Computed values

[rev-vdW-DF2] reaction RuO(EtCp)* → Ru(EtCp)* + O* on Ru(10-11): ruthenium-oxygen distance in the activated complex (bond being broken) = 2.46 Å, ν_imag of the transition state (magnitude, slab frozen) = 133 cm-1, transition-state net Bader charge of the adsorbate = -0.59 e, zero-point energy contribution to the forward activation barrier = -0.02 eV
[DFT-r2SCAN] amorphous phase of In-Ga-Zn-O with 1:3:2 cation stoichiometry, O atom (bonded to 1 In and 2 Ga; 2.45 Å from the defect) at an O vacancy holding one H (charge +1; as H on metal; the missing O was bonded to 2 In and 1 Ga; nearest metals Ga at 1.8 Å, In at 2.1 Å, In at 2.2 Å, Ga at 3.1 Å and Ga at 3.2 Å) (remark: such values missed their lab check; a learned potential made the glass): C_Q(¹⁷O) = 5.89 MHz, asymmetry parameter of the nuclear quadrupole interaction = 0.30
[HISS] monoclinic HfO2 (P21/c), Y on Hf's site, net spin 2 μB at charge +1 and 1 μB at charge 0 (remark: the same atoms are lower as another defect; the host also self-traps holes; such values missed their lab check): vertical photoionization energy for hole emission from charge state +1 = 2.07 eV
[r2SCAN+rVV10] AlMe3 adsorbed on GaN(0001), with OH on three in four of the top Ga atoms and H2O on the rest, coverage 0.95 per nm², intact (remark: not checked against measurements; the slab has an unscreened polarization field; counts from the monomer, though the vapour can be largely dimers; the surface is metastable, as it has a lower form; at best metastable, as a reacted form is lower in r2SCAN+rVV10): adsorption energy (negative if bound) = -1.35 eV
[r2SCAN+rVV10] Pca21-phase HfO2 doped with 12.5% La and 6.25% Ti (cation-site basis) and containing 3.12% compensating O vacancies (O-site basis), stress-free, one quasi-random Hf26La4Ti2O62 cell, uniform polarization reversal with the polar and spacer layers swapping roles (remark: not checked against measurements; the polar phase is strongly distorted): energy of the polarization-reversed state with respect to the starting state, for a fixed dopant arrangement = 19.2 meV per formula unit, spontaneous polarization Ps (half the switched charge along c) = 36.8 μC/cm²
[HISS] Ge3≡Ge• dangling bond near the GeO2/Ge(001) interface, 0.9 Å into the Ge from interface 1, total charge 0, reaction: Ge-H + H2O → Ge-OH + H2 (remark: one path at one site in one model; not checked against measurements): energy of the reaction's starting structure, taking the isolated uncharged passivated site plus H2O in vacuum as zero = 0.02 eV, transition state (TS) energy with the non-interacting neutral passivated defect and H2O gas molecule as the reference = 1.94 eV
[r2SCAN + a Boltzmann size-effect model] L12 PdCu3 (Pm-3m), averaged over orientations, single crystal with fully diffuse surfaces (remark: not checked against measurements; its bulk resistivity comes from a calculation that missed its lab check): square-wire resistivity at 295 K and 5 nm linewidth = 19.0 μΩ·cm, square-wire resistivity at 295 K and 10 nm linewidth = 11.0 μΩ·cm, square-wire resistivity at 295 K and 20 nm linewidth = 6.85 μΩ·cm, square-wire resistivity at 295 K and 50 nm linewidth = 4.32 μΩ·cm
[HSE06 on r2SCAN geometries] amorphous oxide of In and Zn in the atomic ratio 1:2, Zn atom (neighbours O at 1.86 and 1.89 Å; nearest metal In at 3.01 Å; 1.89 Å from the defect) at an O vacancy (charge +1; the missing O was bonded to 1 In and 3 Zn; nearest metals Zn at 1.9 Å, Zn at 2.5 Å, In at 2.5 Å, Zn at 2.7 Å and Zn at 3.0 Å) (remark: not checked against measurements; a learned potential made the glass; the isotropic part lacks core polarization; this form is never the stable one in HSE06): Fermi contact term a_iso for ⁶⁷Zn = 260 MHz, smallest-magnitude principal component of the zinc-67 hyperfine interaction = 250 MHz, intermediate-magnitude principal value of the ⁶⁷Zn hyperfine tensor = 254 MHz, largest-magnitude principal component of the zinc-67 hyperfine interaction = 275 MHz
[HSE06 on r2SCAN geometries] amorphous phase of In-Ga-Zn-O with 5:1:6 cation stoichiometry, H atom (of a hydroxyl; nearest O at 0.981 and 1.93 Å; its O has In at 2.23 Å (which has 6 O), Zn at 2.29 Å (4 O), In at 2.34 Å (6 O)) at interstitial H (charge -1; as a hydroxyl; nearest metals In at 2.6 Å, In at 2.7 Å, In at 2.7 Å, Zn at 2.8 Å and Ga at 2.9 Å) (remark: such values missed their lab check, which had only other elements; a learned potential made the glass; metals trap two of the electrons, and in HSE06 such forms are almost never as stable as charge +1; includes a lasting rearrangement of the glass): C_Q (e²qQ/h) of ²H = 0.250 MHz, asymmetry parameter of the nuclear quadrupole interaction = 0.05
[ωB97M-V//ωB97X-D3(BJ)] gaseous PtF4, name: platinum tetrafluoride: Pt 5d character of the excess-electron orbital in the relaxed anion = 68 %, F 2p character of the excess-electron orbital in the relaxed anion = 32 %, rms radius of the added electron's orbital at the anion equilibrium geometry = 1.4 Å
[DFT-HSE06] anatase TiO2, interstitial Na diffusion, path: the lowest for long-range travel, charge +1 (remark: not checked against measurements): lowest eigenvalue of the saddle-point elastic dipole tensor relative to the orientation-averaged ground state (positive for lattice expansion) = -7.1 eV, ΔP2 (ΔP1 ≤ ΔP2 ≤ ΔP3), principal values of the saddle-point elastic dipole minus the orientation-averaged ground-state dipole, positive = expansive = 5.3 eV, maximum eigenvalue of the elastic dipole difference P_saddle − ⟨Pgs⟩, with ⟨ ⟩ the average over orientations (positive = expansive) = 10.1 eV
[PBEsol on rescaled r2SCAN geometries] NiSi (Pnma), brittle cleavage parallel to the (001) crystallographic plane, MnP-type structure, axes b < a < c, cut between atomic planes 0.93 Å apart, with Si outermost on both sides (remark: not checked against measurements): Griffith work of fracture after relaxation in a 1×1 in-plane cell (both fracture surfaces together) = 4.29 J/m^2, unrelaxed cleavage energy (total for both faces) = 4.53 J/m^2, rigid-block cohesive strength estimated at the separation of maximum traction in r2SCAN = 30.9 GPa
[rev-vdW-DF2//r2SCAN+rVV10] amorphous WO3, OH coverage 4.1 nm⁻² (native WOx model), reaction O-[C5H13O2Si]* + Hf(NMe2)4 → O-Hf(NMe2)3* + [C5H13O2Si]NMe2 (Hf(NMe2)4 = tetrakis(dimethylamido)hafnium) at a full inhibitor layer of trimethoxy(propyl)silane (bound by Si(nPr)(OMe)3 + H* → SiC5H13O2* + CH4O; 2.0 per nm²), less one molecule per cell,, 1.46 nm² cell (remark: not checked against measurements; one patch of a glass that a learned potential made; the separated products may be too high): reaction energy between isolated reactants and isolated products = -0.40 eV
[PBEsol on rescaled r2SCAN geometries] Al3Nb (I4/mmm), interstitial O atom (O_{i}), under 1 bar each of H2O and H2, if no compound forms (remark: not checked against measurements): log10 of the oxygen solubility (atoms per host atom) at 100 °C = -12.9, log10 of the oxygen solubility (atoms per host atom) at 400 °C = -8.0, log10 of the oxygen solubility (atoms per host atom) at 800 °C = -5.6
[binary-encounter-Bethe (BEB) theory on Hartree-Fock orbitals with an ωB97M-V threshold] gaseous TaEtCl, name: chloro(ethyl)tantalum (remark: not checked against measurements; Hartree-Fock's electronic state may differ from DFT's; a ground state's spin is unsure): electron-impact ionization rate constant (Maxwellian EEDF, Te = 2 eV) = 8.6e-16 m³/s, electron-impact ionization rate constant (Maxwellian EEDF, Te = 3 eV) = 5e-15 m³/s, electron-impact ionization rate constant (Maxwellian EEDF, Te = 5 eV) = 2.6e-14 m³/s, electron-impact ionization rate constant (Maxwellian EEDF, Te = 10 eV) = 1.1e-13 m³/s
[PBEsol (partly with r2SCAN force constants) + T-matrix and Boltzmann transport] c-In2O3, Sc atom occupying an In lattice site (Sc_{In}), C2-symmetric In site, neutral, 1e20 defects/cm³ (remark: the same calculation in r2SCAN missed its lab check): loss of lattice thermal conductivity (LTC) at room temperature = 3.2 %, defect contribution to the thermal resistivity at room temperature = 2.6 m K/kW